{"formula": "VNpCa2O6", "sg": "P21/c, no. 14", "xc": "DFT-r2SCAN", "net moment [μB per atom]": 0.40}
{"formula": "Sr3Sc2In9", "sg": "Immm", "xc": "DFT-r2SCAN", "interband ε2 (0.5 eV)": 52, "interband ε2 (0.75 eV)": 25, "interband ε2 (1 eV)": 25, "interband ε2 (1.25 eV)": 28, "interband ε2 (1.5 eV)": 25, "interband ε2 (2 eV)": 24}